an O vacancy holding one H in amorphous InGaZnO4, charge +1, with H bonded to Ga at 1.61 Å, Zn at 1.83 Å, and 2.61 Å from the nearest O | r²SCAN (remark: a learned potential made the glass; this method's wavenumbers just missed their lab check) | highest harmonic wavenumber of H 1742 cm-1 | Bader charge of H -0.44 e